* CsCl-type ZrCu, +4.5% uniaxial strain along [111]: WC density of states within about 0.2 eV of the Fermi level 1.380 states/eV per atom, mean Fermi velocity 2.972 10⁵ m/s, energy relative to the unstrained cell 13.02 meV/atom, uniaxial stress, positive in tension 5.095 GPa